DFT results

## hydroxylated (-111) surface of monoclinic ZrO2 with 4.5 bridging OH groups per nm², Cl atom (bonded to Ta; accepting 2 H bonds from O; one of 3 alike) of intact adsorbed TaCl5, 0.75 nm⁻² coverage
r2SCAN on r2SCAN+rVV10 geometries results
remark: a bond of the surface opens
Bader charge of Cl (ground state): -0.60 e
Bader charge of Cl (with the core hole, counting its charge): 0.06 e
adsorbate's gain of Bader electrons with the core hole (which overstates the charge transfer): 0.17
range of the initial-state Cl 2p3/2 shifts over the like atoms (highest less lowest): 0.28 eV

## CCHCHCHC adsorbed on Al/Ru-terminated RuAl(110)
rev-vdW-DF2 results
net Bader charge on the adsorbate: -1.35 e
work function change on adsorption (one adsorbate per 1.01 nm²): -0.39 eV
highest harmonic wavenumber of the adsorbate: 3068 cm-1

## amorphous gallium zinc oxide with an atomic Ga:Zn ratio of 1:2, Zn atom (bonded to 4 O at 1.91 to 2.08 Å), no defects, quench #6
LAK on r2SCAN geometries results
remark: such values missed their lab check; a learned potential made the glass
quadrupole coupling C_Q of ⁶⁷Zn: 22.9 MHz

## amorphous oxide with a metal composition of In:Ga:Zn = 3:2:1, O atom (bonded to 2 Ga and 1 Zn; 2.72 Å from the defect) at an O vacancy (charge 0; the missing O was bonded to 1 Ga and 3 Zn; nearest metals Zn at 1.6 Å, Ga at 1.7 Å, Zn at 2.3 Å, Zn at 2.5 Å and In at 3.2 Å)
HSE06 on r2SCAN geometries results
remark: such values missed their lab check; a learned potential made the glass
quadrupole coupling C_Q of ¹⁷O: 5.25 MHz

## an antiparallel bilayer of CdI2-type ZnI2 in AbC AcB stacking, sites lettered from the bottom, anions in capitals
optB86b-vdW results
remark: not checked against measurements; sensitive to the choice of valence shells
interlayer spacing between the facing atomic planes: 3.493 Å

## amorphous indium gallium oxide with an atomic In:Ga ratio of 1:2, O atom (bonded to 3 Ga; 3.21 Å from the defect) at an O vacancy (charge +2; the missing O was bonded to 1 In and 2 Ga; nearest metals Ga at 2.4 Å, In at 2.5 Å, Ga at 2.5 Å, In at 3.1 Å and Ga at 3.6 Å)
DFT (r2SCAN) results
remark: not checked against measurements; a learned potential made the glass; includes a lasting rearrangement of the glass; without the cell's charged background, about 0.2 eV higher per unit of positive charge; with the core hole its sign may differ
initial-state O 1s binding-energy shift (relative to its element's mean in the defect-free film): -0.15 eV
initial-state O 1s binding-energy shift (relative to the same atom without the defect): 0.00 eV

## α-cristobalite SiO2(101) surface with 4.9 single silanol groups per nm², band of the Si-O stretch of OH bonded to Si (mixed with the motion of the slab's own bonds; 2 modes per cell) at the reacting site after the step O-H* + BCl3 → O-BCl2* + HCl, lateral cell size 1.6 nm²
DFT (PBEsol) results
remark: the product may have lower forms
mean length of the stretching bonds: 1.630 Å

## (0001) surface of AlN with three fluorine atoms for every four outermost aluminum atoms, Cl atom (bonded to Si) of intact adsorbed SiCl4, 1.00 nm⁻² coverage
PBEsol ΔSCF on r2SCAN+rVV10 geometries results
remark: not checked against measurements; the slab has an unscreened polarization field; at best metastable, as a reacted form is lower; a bond of the surface opens
core-level Cl 2p3/2 binding-energy shift (relative to Cl bonded to Si in gaseous SiCl4): 0.25 eV

## diamond (Fd-3m) with Te on 0.781% of the C sites (1.4×10²¹ cm⁻³), periodic array of neutral dopants, at the undoped r2SCAN lattice, site symmetry 3m, no spin-orbit coupling
LAK on r2SCAN geometries results
remark: not checked against measurements; another form is close in energy, and other methods may prefer it; one dopant per cell can't show mixed charge states
number of free carriers per dopant in the host's bands: 0.00

## the reaction SiH4* + F* → SiH3* + HF* on Mo(321) precovered with 10.8 F per nm², 1.11 nm² cell
r2SCAN+rVV10//rev-vdW-DF2 results
remark: not checked against measurements; the layer rearranges into a higher form than its reference, and a lower one may exist; an adsorbed state may be short-lived; it may split as it lands
reaction energy (each species adsorbed separately): 0.57 eV

## HfO2/SiO2 bilayer on (001) silicon, Si atom (bonded to 2 O at 1.65 to 1.68 Å with an angle of 101°; 2.9 Å from the defect's centre; 2.0 Å into the amorphous SiO2 from the Si/SiO2 interface at the channel's lower face) at an O vacancy (charge 0; 2.5 Å into the amorphous SiO2 from the Si/SiO2 interface at the channel's lower face) in a stack
hybrid DFT (HSE06) results
remark: one small model of the interface; atoms move off their sites
intrinsic-atomic-orbital (IAO) charge of Si (ground state): 0.96 e

## zinc-blende SiGe (F-43m), interstitial vanadium (V, which isn't a vacancy), an ordered alloy, charge +2, spin 3/2, about Td symmetry, nucleus: V with 4 Si at 2.51 Å and 6 Ge at 2.81 to 2.82 Å, part of the defect and with the most spin
r2SCAN on HSE06 geometries results
remark: transition-metal guests' couplings missed their lab check; the orbital term is left out, and may be large
isotropic ⁵¹V hyperfine coupling a: -13.0 MHz
axial ⁵¹V hyperfine coupling b (A∥ = a + 2b): 0.00 MHz

## transition state 2 in the aqueous-phase scission of the Si-Si bond of Si(OH)3-SiH(SiH3)2, a cluster model of Si, by HF, 3 further explicit waters, etchant at 1 mol/L, associative path; at this point: Si-Si breaks
B3LYP-D4/C-PCM results
Si-Si distance (bond to the leaving group): 3.106 Å
magnitude of the imaginary frequency: 105 cm-1

## ZrSiO4 (I41/amd), interstitial Be, in the lowest form on its migration path
DFT (PBEsol) results
remark: not checked against measurements
lowest principal value of the elastic dipole (positive if it expands the crystal) (charge +2, Fermi level at the valence band top): 3.3 eV
middle principal value of the elastic dipole (positive if it expands the crystal) (charge +2, Fermi level at the valence band top): 5.6 eV
highest principal value of the elastic dipole (positive if it expands the crystal) (charge +2, Fermi level at the valence band top): 6.2 eV

## hydroxylated (-111) face of monoclinic-phase HfO2 with singly coordinated OH at 2.3 nm⁻² and bridging OH at 2.3 nm⁻², band of the antisymmetric deformation of CH3 bonded to Al and Hf (the lower in wavenumber of 2 such; one mode per cell) at the reacting site after the step O-H* + AlMe3 → O-AlMe2* + CH4, lateral cell size 1.3 nm²
r2SCAN+rVV10 results
remark: not checked against measurements; the product may have lower forms
infrared intensity (per cell, field normal to the surface): 0.0 km/mol

## clean alpha-Al2O3 (1-102), ordered monolayer of the phosphonic acid C6H7O3P (R-PO(OH)2 → RPO3H* + H*, R = phenyl, H* on a surface anion), surface density 2.74 molecules per nm², 2 in each cell
BEEF-vdW on rev-vdW-DF2 geometries results
remark: not checked against measurements; protons moved, so the layer isn't quite the equation's product
reaction energy per molecule (from the uncoated surface and the gas, negative if favourable): -3.78 eV